DFT results

Task: estimate the DFT (r2SCAN) result for K4BaSi3O9 (space group Ama2).
Answer: highest polar longitudinal frequency 1082 cm-1

Q: What does r2SCAN + spin-orbit coupling give for n-type carriers in Ca(PF₆)F (space group P-1, triclinic)?
A: The Seebeck coefficient at 300 K (doping 1e+18 per cm³) is -440 μV/K, the Seebeck coefficient at 300 K (doping 1e+19 per cm³) is -247 μV/K, the Seebeck coefficient at 300 K (doping 1e+20 per cm³) is -89 μV/K and the Seebeck coefficient at 300 K (doping 1e+21 per cm³) is -22 μV/K.